Simulation summary

Ca2MgAuN (P4/mmm)
functional: r²SCAN
EFG Vzz (Ca): -8.05 ×10²¹ V/m²
asymmetry parameter η of the Ca EFG tensor: 0.18
magnitude of the Ca quadrupole coupling constant: 7.94 MHz
highest ν_NQR(Ca): 1.70 MHz
EFG Vzz (Mg): -5.44 ×10²¹ V/m²
asymmetry parameter η of the Mg EFG tensor: 0.00

La4AuC (C2/c)
functional: r²SCAN
distance between the nearest lanthanum and carbon atoms: 2.53 Å
distance between the nearest lanthanum and gold atoms: 3.05 Å

Mn3FeCo4 (P4/mmm)
functional: r²SCAN
maximum ρλ over the transport axes: 14.0 ×10⁻¹⁶ Ω m²
degree of transport spin polarisation: 85 %

BaLaAgO3 (P21/m)
functional: r²SCAN
EFG Vzz (La): 16.1 ×10²¹ V/m²
asymmetry parameter η of the La EFG tensor: 0.25
magnitude of the La quadrupole coupling constant: 80.3 MHz
highest ν_NQR(La): 17.1 MHz

C6H16N6O6 (P2_1/c)
functional: r2SCAN+rVV10 shifted to the HSE06 gap
optical absorption edge at 1 μm⁻¹ (direct transitions only): 4.81 eV
calculated absorption threshold measured from the band-gap energy: 0.60 eV
optical absorption edge at 10 μm⁻¹ (direct transitions only): 4.89 eV
α_direct at λ = 589 nm: 0.00 per μm
ideal PCE at 0.5 μm absorber thickness (direct transitions only): 0.0 %

C17H21BrO (P21)
functional: r2SCAN+rVV10
distance between the nearest carbon and hydrogen atoms: 1.08 Å
first-neighbor distance r(C–C): 1.34 Å
distance between the nearest carbon and oxygen atoms: 1.42 Å
distance between the nearest carbon and bromine atoms: 1.91 Å

TaPtB (Cmcm)
functional: r²SCAN
Ta 5d orbital occupancy per atom: 3.9
occupied Ta 5d band center relative to the Fermi level: -3.82 eV
Pt 5d orbital occupancy per atom: 8.9
occupied Pt 5d band center relative to the Fermi level: -3.93 eV
B 2p orbital occupancy per atom: 2.6
occupied B 2p band center relative to the Fermi level: -5.41 eV

Sr2Pd6GeSb (C2/m)
functional: r²SCAN
unscreened free-carrier plasma energy ħω_p: 3.05 eV
lowest of the three principal unscreened plasma energies: 2.51 eV
energy of the lowest plasmon mode: 9.30 eV
percentage of solar radiation absorbed by an opaque slab: 46 %
daylight transmittance of a 10 nm film: 29 %
hyperbolic bandwidth: 0.00 eV

Ce2H2IBr3 (P3m1)
functional: r2SCAN+rVV10
magnetization M: 0.00 μB/atom

IrNb3S6 (P6_322)
functional: r²SCAN
B0: 115 GPa

TlYHgF6 (P312)
functional: r²SCAN
mean atoms-in-molecules (AIM) basin volume for Tl: 32.4 Å³
mean atoms-in-molecules (AIM) basin volume for Y: 12.7 Å³
mean atoms-in-molecules (AIM) basin volume for Hg: 19.4 Å³
mean atoms-in-molecules (AIM) basin volume for F: 18.0 Å³

BaMnGe2Cl8 (P-1)
functional: r2SCAN+U+rVV10
saturation magnetization: 0.18 T

Li2SrTiO4 (P3121)
functional: r²SCAN
average electron effective mass: 0.94 m_0

YHf4Rh5 (P4/mmm)
functional: r²SCAN
mean atoms-in-molecules (AIM) basin volume for Y: 15.7 Å³
mean atoms-in-molecules (AIM) basin volume for Hf: 13.1 Å³
mean atoms-in-molecules (AIM) basin volume for Rh: 22.2 Å³

PuO2(NO3) (Imm2)
functional: r2SCAN+rVV10
me*[100]: 3.6 m_0
electron effective mass along the c axis: 3.7 m_0
electron effective mass along the b axis: 7.9 m_0

BaAu2Sn (R-3m)
functional: r²SCAN
distance between the nearest gold and tin atoms: 2.84 Å
distance between the nearest barium and gold atoms: 3.48 Å